[PET-MAD-S 1.6 (machine-learned potential)] CaZn₂AsBi in P3m1, neutral Bi self-interstitial, 30-atom cell, from the pure elements: ΔEf = 2.99 eV
[HSE06 hybrid DFT] CsKO in F-43m, neutral K vacancy, 48-atom cell: calculated widest band gap in the vicinity of the Fermi level = 2.783 eV, calculated HOMO-LUMO gap = 0.264 eV, net spin magnetic moment per cell = 1 Bohr magnetons, maximum local spin moment = 0.074 Bohr magnetons